Crystal; Symmetry; Case; Theory; Result
ordered ZnS0.2Se0.8; No. 82; substitutional Te on the Se site, 1/16 substitution; DFT-PBEsol; substitutional energy 0.70 eV
SnPb2STe2; No. 139; -; DFT-r2SCAN; atomic volume 31.8 Å^3/atom
AlB2-type titanium diboride; No. 191; substitutional Lu on the Ti site, 1/8 substitution; PBEsol+DMFT; "largest local d moment surviving at long times in the paramagnet 0.043 Bohr magnetons; largest instantaneous d-electron local moment 1.548 Bohr magnetons"
CrMo4W4; No. 69; (010) face, 18.7 Å thick; DFT-PBEsol; WF 4.42 eV